Calculated properties

crystal, case, functional, remark, result
isolated neutral Ar–Bi atom pair, "lowest-lying state found, taken as positive with the positive pole at Bi", scalar-relativistic r2SCAN, -, dipole moment (3.5 Å apart) -0.37 D; dipole moment (3.75 Å apart) -0.21 D
SiHCl3(ads) on Mo3Si(110) with Si termination, -, rev-vdW-DF2, -, shortest bond from adsorbate H to surface Mo 2.08 Å; Cl-Si bond length within the adsorbate 2.04 Å; Si-H bond length within the adsorbate 1.50 Å
gas-phase dissociative ionization e⁻ + AsCl2(NEtMe) → AsCl(NEtMe)⁺ + Cl + 2 e⁻, -, B2GP-PLYP-D3(BJ)//ωB97X-D3(BJ), not checked against measurements, thermochemical threshold energy at 0 K 9.92 eV
(-111) facet of monoclinic HfO2 hydroxylated to 2.3 terminal and 2.3 bridging OH sites per nm², "band of the bend of CH bonded to two C (the 6th highest in wavenumber of 9 such; 3 modes per cell) at the reacting site after the step OH* + aniline → NHPh* + H2O, cell covering 1.3 square nanometres", r2SCAN+rVV10, such values missed their lab check in r2SCAN+rVV10; the product may have lower forms, harmonic wavenumber of the band's lowest mode 987 cm-1; harmonic wavenumber of the band's highest mode 1020 cm-1
CH3 surface species on ScSi(010) with Sc and Si in the topmost layer (axis lengths c < a < b), -, rev-vdW-DF2, this method missed its lab check on binding energies; the program warned about an electronic state, harmonic free energy of adsorption at 10 Pa (200 °C) -1.16 eV; harmonic free energy of adsorption at 10 Pa (300 °C) -0.93 eV; harmonic free energy of adsorption at 10 Pa (400 °C) -0.71 eV
cubic GaAs, "point defect Ga(As), charge +1, spin 3/2, about Td symmetry, nucleus: As with 4 Ga at 2.45 to 2.46 Å, 6.94 Å from the atom with the most spin, mean of 12 alike", DFT-HSE06, the ground state is unsure, quadrupole coupling eQVzz/h of ⁷⁵As -1.61 MHz; field-gradient asymmetry η 0.01; net spin on the atom (in its Voronoi cell) 0.002 electrons; net p spin on the atom (in its PAW sphere) 0.002 electrons
reaction Ni(CH3CH(CH2)CH3)(tmeda)Cl* → Ni(tmeda)Cl* + CH3CH(CH2)CH3* on Al/Ni-terminated NiAl(110), tmeda: tetramethylethylenediamine, RPBE//rev-vdW-DF2, -, activation barrier from the adsorbed reactant 1.47 eV
gas-phase reaction Rh(allyl)(cod) + NH3 → Rh(NH2)(cod) + propene, "cod: 1,5-cyclooctadiene", CCSD(T)//PBE0-D3(BJ), not checked against measurements, reaction enthalpy at 298 K 111.3 kJ/mol
a Ga vacancy near the interface of amorphous SiO2 on amorphous InGaZnO4 (model 2), 2.4 Å into the amorphous InGaZnO4 from interface 1, DFT-HSE06, one site in one model; a metastable level; the glass itself may hold the carrier; the defect moves or rebonds away from this site; includes a wider rearrangement of the stack; this method missed its lab check, transition level above valence band of amorphous InGaZnO4 (+1/0) 2.00 eV; transition level above valence band of amorphous InGaZnO4 (0/-1) 1.77 eV; transition level above valence band of amorphous InGaZnO4 (-1/-2) 2.44 eV
cyclopentadiene adsorbed on Si/Ti-terminated Ti5Si3(0001), -, detailed balance with unit sticking on RPBE//rev-vdW-DF2, the same calculation in rev-vdW-DF2 missed its lab check on binding energies; its magnetic state may differ from rev-vdW-DF2's; the program warned about an electronic state, log10 of the desorption rate constant in s⁻¹ (200 °C) 9.9; log10 of the desorption rate constant in s⁻¹ (300 °C) 11.3; log10 of the desorption rate constant in s⁻¹ (400 °C) 12.2
InGaZnO4 in the amorphous state, "O atom (bonded to 2 In and 1 Ga; 3.91 Å from the defect) at an O vacancy holding one H (charge -1; as H on metal; the missing O was bonded to 1 Ga and 2 Zn; nearest metals Ga at 1.7 Å, Zn at 1.9 Å, Zn at 2.1 Å, Ga at 3.2 Å and Ga at 3.6 Å)", DFT-r2SCAN, "not checked against measurements; a learned potential made the glass; it may ionize in a larger cell; metals trap two of the electrons, and in HSE06 such forms are almost never as stable as charge +1; without the cell's charged background, about 0.2 eV higher per unit of positive charge; with the core hole its sign may differ", initial-state O 1s binding-energy shift (relative to its element's mean in the defect-free film) -0.32 eV; initial-state O 1s binding-energy shift (relative to the same atom without the defect) 0.20 eV
the gas-phase reaction Co(vtms)(CO)2(NO) → Co(CO)2(NO) + SiMe3(vinyl), vtms: vinyltrimethylsilane, ωB97M-V//PBE0-D3(BJ), this method missed its lab check; the functionals disagree widely; spin-contaminated, bond dissociation enthalpy at 298 K 99.5 kJ/mol; Gibbs energy of reaction at 298 K and 1 bar 41 kJ/mol; Gibbs energy of reaction at 500 K and 1 bar -1 kJ/mol; Gibbs energy of reaction at 700 K and 1 bar -42 kJ/mol
dissociation of aqueous [Ni(C2H7NO)(H2O)4]²⁺ into [Ni(C2H6NO)(H2O)4]⁺ and H⁺, "ligand, in any protonation state: ethanolamine", PBE0-D3(BJ)/SMD//B3LYP-D4 with 12 explicit outer waters, the same calculation in ωB97M-V/SMD missed its lab check; the method's mean absolute error on like measurements is 2.2 log units; a structure keeps a stray imaginary mode, pKa at 25 °C 6.7
the gas-phase reaction CH3C(O)OH + cyclo[OSiH2OSiH2] → CH3C(O)OSiH2OSiH2OH, second reactant: a molecular model of a siloxane ring of two Si; surface modeled: silica, transition-state theory with Eckart tunneling on r2SCAN-D4//ωB97X-D3(BJ), "not checked against measurements; overstated, as the saddle lies below the reactants", "log10 of the rate constant in cm³ molecule⁻¹ s⁻¹ (100 °C, high-pressure limit) -9.8; log10 of the rate constant in cm³ molecule⁻¹ s⁻¹ (200 °C, high-pressure limit) -10.7; log10 of the rate constant in cm³ molecule⁻¹ s⁻¹ (300 °C, high-pressure limit) -11.3; log10 of the rate constant in cm³ molecule⁻¹ s⁻¹ (400 °C, high-pressure limit) -11.8"
HNEt2 adsorbed on bare W(110), "coverage 0.88 per nm², intact", rev-vdW-DF2, the same calculation in r2SCAN+rVV10 missed its lab check, adsorption energy (negative if bound) -1.42 eV
Si(001)-2×1 with H background coverage around the reaction site and one Ge atom just beneath that site, "reaction SiHCl3(g) → SiHCl2* + Cl* (dissociative adsorption) at the two atoms of one dimer (bare Si and bare Si), cell cross-section 2.36 nm² parallel to the surface", r2SCAN+rVV10, not checked against measurements, adsorption energy before reaction (negative if bound) -0.33 eV; reaction energy (from the separated reactants to the product) -2.41 eV